[r²SCAN+rVV10] orthorhombic Na3AlTe3 [Pnma, No. 62]: formation enthalpy = -0.96 eV/atom
[r²SCAN, with faces that a learned potential relaxed and DFT didn't] triclinic Cs4Co2W2N7 [P-1, No. 2]: 5 nm particle formation energy from slabs optimized with a machine learning potential rather than DFT = -0.320 eV/atom
[r2SCAN meta-GGA] tetragonal Ti4Ru2RhPb2 [I4/mmm, No. 139]: volume per atom = 18.0 Å³/atom
[HSE06 hybrid DFT] monoclinic In5Al7O18 [Cm, No. 8]: volume per atom = 11.3 Å³/atom